DFT results

| Formula | Symmetry | Functional | Volume [Å³ per atom] |
|---|---|---|---|
| Hf2OF5 | Immm | DFT (r2SCAN) | 16.9 |